Calculated properties

Calculations on the gas-phase dissociative ionization e⁻ + SiF2(NHtBu) → SiF2⁺ + NHtBu + 2 e⁻ with CCSD(T)//ωB97X-D3(BJ) (remark: not checked against measurements) yield a thermodynamic threshold energy at 0 K of 13.09 eV.

With CCSD(T)//ωB97X-D3(BJ), we obtain for the gas-phase dissociative ionization e⁻ + Ti(allyl)Cl3 → TiCl3⁺ + allyl + 2 e⁻ (remark: not checked against measurements; some of this molecule's thresholds have a large triples correction) a thermodynamic threshold energy at 0 K of 10.89 eV.

With r2SCAN-D4//ωB97X-D3(BJ), we obtain for the gas-phase ion-pair formation e⁻ + YCp2Br → YCpBr⁺ + Cp⁻ + e⁻ (remark: not checked against measurements) a thermodynamic threshold energy at 0 K of 8.27 eV.

Calculations on the gas-phase dissociative ionization e⁻ + Ti(OMe)3(OSiMe3) → Ti(OMe)2(OSiMe3) + OCH3⁺ (rearranged) + 2 e⁻ with B2GP-PLYP-D3(BJ)//ωB97X-D3(BJ) (remark: not checked against measurements) yield a thermodynamic threshold energy at 0 K of 11.38 eV.

With PBE0-D3(BJ)//ωB97X-D3(BJ), we obtain for the gas-phase dissociative electron attachment e⁻ + GaMe3(PH3) → GaMe2(PH3)⁻ (as loosely held pieces) + CH3 (remark: not checked against measurements) a thermodynamic threshold energy at 0 K of 2.38 eV.

With ωB97M-V//ωB97X-D3(BJ), we obtain for the gas-phase ion-pair formation e⁻ + Nb(SiMe3)F4 → Nb(SiMe3)F3⁺ (rearranged) + F⁻ + e⁻ (remark: not checked against measurements; a ground state's spin is unsure) a thermodynamic threshold energy at 0 K of 8.91 eV.

With PBE0-D3(BJ)//ωB97X-D3(BJ), we obtain for the gas-phase dissociative ionization e⁻ + ScCl2(NHtBu) → ScCl(NHtBu)⁺ + Cl + 2 e⁻ (remark: not checked against measurements) a thermodynamic threshold energy at 0 K of 11.03 eV.

With ωB97M-V//ωB97X-D3(BJ), we obtain for the gas-phase ion-pair formation e⁻ + ScEt2(NH2) → ScEt(NH2)⁺ (rearranged) + C2H5⁻ + e⁻ (remark: not checked against measurements) a thermodynamic threshold energy at 0 K of 8.58 eV.

With CCSD(T)//ωB97X-D3(BJ), we obtain for the gas-phase dissociative electron attachment e⁻ + BMe2(NC4H8) → BMe2 + NC4H8⁻ (ligand: pyrrolidino) (remark: not checked against measurements) a thermodynamic threshold energy at 0 K of 4.75 eV.

With PBE0-D3(BJ)//ωB97X-D3(BJ), we obtain for the gas-phase dissociative electron attachment e⁻ + Zn(dmp)2 → Zn(dmp)⁻ (rearranged) + dmp (dmp: 3-dimethylaminopropyl) (remark: not checked against measurements) a thermodynamic threshold energy at 0 K of 2.71 eV.

Calculations on the gas-phase ion-pair formation e⁻ + MnCp(CO)(SMe2) → Mn(CO)(SMe2)⁺ + Cp⁻ + e⁻ with PBE0-D3(BJ)//ωB97X-D3(BJ) (remark: not checked against measurements) yield a thermodynamic threshold energy at 0 K of 7.02 eV.

Calculations on the gas-phase ion-pair formation e⁻ + Se(tBu)2 → Se(tBu)⁻ + tBu⁺ + e⁻ with ωB97M-V//ωB97X-D3(BJ) (remark: not checked against measurements) yield a thermodynamic threshold energy at 0 K of 7.09 eV.

With ωB97M-V//ωB97X-D3(BJ), we obtain for the gas-phase dissociative electron attachment e⁻ + Te(OH)(OtBu) → Te(OH) + OtBu⁻ (remark: not checked against measurements) a thermodynamic threshold energy at 0 K of 0.64 eV.

With PBE0-D3(BJ)//ωB97X-D3(BJ), we obtain for the gas-phase dissociative electron attachment e⁻ + MgCpCl → MgCl⁻ + Cp (remark: not checked against measurements) a thermodynamic threshold energy at 0 K of 1.96 eV.

Calculations on the formation of the C2H4⁺/TiF4⁻ ion pair in electron collisions with free TiF4(C2H4) molecules with CCSD(T)//ωB97X-D3(BJ) (remark: not checked against measurements; some of this molecule's thresholds have a large triples correction) yield a thermodynamic threshold energy at 0 K of 8.98 eV.

Calculations on the gas-phase dissociative ionization e⁻ + HfEt(NMe2)2 → HfEt(NMe2) + NMe2⁺ (rearranged) + 2 e⁻ with ωB97M-V//ωB97X-D3(BJ) (remark: not checked against measurements; the spin-orbit correction may lower a closed shell slightly too much) yield a thermodynamic threshold energy at 0 K of 9.52 eV.

Calculations on the gas-phase dissociative electron attachment e⁻ + Y(OH)(OEt)2 → Y(OEt)2 + OH⁻ with B2GP-PLYP-D3(BJ)//ωB97X-D3(BJ) (remark: not checked against measurements) yield a thermodynamic threshold energy at 0 K of 3.47 eV.

Calculations on the gas-phase ion-pair formation e⁻ + V(NMe2)3 → V(NMe2)2⁻ + NMe2⁺ (rearranged) + e⁻ with B2GP-PLYP-D3(BJ)//ωB97X-D3(BJ) (remark: not checked against measurements; a ground state's spin is unsure) yield a thermodynamic threshold energy at 0 K of 8.64 eV.

Calculations on the gas-phase ion-pair formation e⁻ + GaMePh → GaMe⁺ + Ph⁻ + e⁻ with CCSD(T)//ωB97X-D3(BJ) (remark: not checked against measurements) yield a thermodynamic threshold energy at 0 K of 8.65 eV.

Calculations on the gas-phase dissociative electron attachment e⁻ + Se(OH)(OtBu) → Se(OH) + OtBu⁻ with PBE0-D3(BJ)//ωB97X-D3(BJ) (remark: not checked against measurements) yield a thermodynamic threshold energy at 0 K of 0.73 eV.

With PBE0-D3(BJ)//ωB97X-D3(BJ), we obtain for the gas-phase dissociative electron attachment e⁻ + TiCl4(py) → TiCl4⁻ + pyridine (py: pyridine) (remark: not checked against measurements) a thermodynamic threshold energy at 0 K of -2.17 eV.

With B2GP-PLYP-D3(BJ)//ωB97X-D3(BJ), we obtain for the gas-phase dissociative electron attachment e⁻ + Ge(Me-amd)2 → Ge(Me-amd) + Me-amd⁻ (Me-amd: N,N'-dimethylacetamidinato) (remark: not checked against measurements) a thermodynamic threshold energy at 0 K of 1.44 eV.

Calculations on the gas-phase ion-pair dissociation e⁻ + WOCl4(OH2) → WCl4(OH2)⁺ + O⁻ + e⁻ with CCSD(T)//ωB97X-D3(BJ) (remark: not checked against measurements; some of this molecule's thresholds have a large triples correction) yield a thermodynamic threshold energy at 0 K of 12.44 eV.

Calculations on the gas-phase dissociative ionization e⁻ + CoCp(CO)(OH2) → Co(CO)(OH2)⁺ + Cp + 2 e⁻ with PBE0-D3(BJ)//ωB97X-D3(BJ) (remark: not checked against measurements; a ground state's spin is unsure) yield a thermodynamic threshold energy at 0 K of 9.02 eV.

Calculations on the gas-phase dissociative ionization e⁻ + As(NH2)(NHtBu)2 → As(NH2)(NHtBu) + NHtBu⁺ (rearranged) + 2 e⁻ with PBE0-D3(BJ)//ωB97X-D3(BJ) (remark: not checked against measurements) yield a thermodynamic threshold energy at 0 K of 7.59 eV.

With B2GP-PLYP-D3(BJ)//ωB97X-D3(BJ), we obtain for the gas-phase ion-pair formation e⁻ + CoCp(CO)(py) → Co(CO)(py)⁺ + Cp⁻ + e⁻ (py: pyridine) (remark: not checked against measurements; the double hybrid and the other functionals disagree; a ground state's spin is unsure; spin-contaminated) a thermodynamic threshold energy at 0 K of 5.80 eV.

With CCSD(T)//ωB97X-D3(BJ), we obtain for the gas-phase dissociative ionization e⁻ + Y(NH2)(OEt)2 → Y(OEt)2 + NH2⁺ + 2 e⁻ (remark: not checked against measurements) a thermodynamic threshold energy at 0 K of 15.16 eV.

Calculations on the gas-phase dissociative electron attachment e⁻ + Fe(dmbd)(CO)3 → Fe(dmbd)(CO)2⁻ + CO (dmbd: 2,3-dimethylbutadiene) with PBE0-D3(BJ)//ωB97X-D3(BJ) (remark: not checked against measurements; the double hybrid and the other functionals disagree) yield a thermodynamic threshold energy at 0 K of 0.25 eV.

With B2GP-PLYP-D3(BJ)//ωB97X-D3(BJ), we obtain for the gas-phase ion-pair formation e⁻ + Y(OAc)3 → Y(OAc)2⁺ + OAc⁻ + e⁻ (remark: not checked against measurements) a thermodynamic threshold energy at 0 K of 8.20 eV.

With r2SCAN-D4//ωB97X-D3(BJ), we obtain for the gas-phase ion-pair formation e⁻ + Pt(CO)2(PMe3) → Pt(CO)2⁻ + PMe3⁺ + e⁻ (remark: not checked against measurements) a thermodynamic threshold energy at 0 K of 7.91 eV.

Calculations on the gas-phase dissociative electron attachment e⁻ + Cu(nacnac)(C2H4) → Cu(C2H4)⁻ (as loosely held pieces) + nacnac (nacnac: N,N'-dimethyl-2,4-pentanediiminato) with ωB97M-V//ωB97X-D3(BJ) (remark: not checked against measurements) yield a thermodynamic threshold energy at 0 K of 3.60 eV.

Calculations on the gas-phase dissociative electron attachment e⁻ + MgCp(tBu) → MgCp⁻ + tBu with r2SCAN-D4//ωB97X-D3(BJ) (remark: not checked against measurements) yield a thermodynamic threshold energy at 0 K of 1.01 eV.